Computed values

According to HSE06 hybrid DFT, TaSTe (F-43m) has a calculated E<sub>g</sub> of 0.00 eV.